r2SCAN run on SnCuBa (100) surface (P4/nmm), 4.7 Å thick film finished: calculated bandgap = 0.0 eV
HISS run on ZnCd4Mg3O8 (Pmm2), neutral magnesium vacancy (site 2 of 2), 32 atoms per supercell finished: calculated largest eigenvalue gap in the neighborhood of the Fermi level = 1.479 eV, calculated energy separation between the highest filled and lowest empty states = 0.462 eV, total spin moment ms of the cell = 2 μ_B, highest spin moment of any atom = 0.493 μ_B
HISS run on namansilite (MnNaSi2O6) finished: calculated bandgap = 4.1 eV
r2SCAN run on Ni2Ti6N (100) surface (C2/m), 10.1 Å thick film finished: density of states within about 0.2 eV of the Fermi energy = 1.141 states/eV per atom
r2SCAN+rVV10 run on HgZnTe2 (Pmn21), (100) surface, 4.4 Å film finished: specific surface energy = 0.3 J/m²
HSE06 run on Y5SnTe4 (I4/m), neutral Y vacancy (next to 1 Sn and 5 Te), 30-atom cell finished: density of states within about 0.4 eV of the Fermi energy = 0.330 states/eV per atom
r2SCAN run on Sn2ZnCd3O8 (Imm2), gallium incorporated on the tin sublattice, site fraction 1/4 finished: lattice parameter a = 6.295 Å, cell length b = 6.345 Å, c = 9.203 Å, average distance from the dopant site to its 6 nearest neighbors = 2.045 Å, change in cell volume per atom = -2.183 %
r2SCAN+rVV10 run on Ni5V (100) surface (Cmmm), 5.2 Å thick film finished: density of states within about 0.2 eV of the Fermi energy = 1.201 states/eV per atom